Simulation summary

crystal	space group	theory	rigidity modulus [GPa]	modulus of elasticity in tension [GPa]
Cr2YB6	Immm	r2SCAN	185.5	427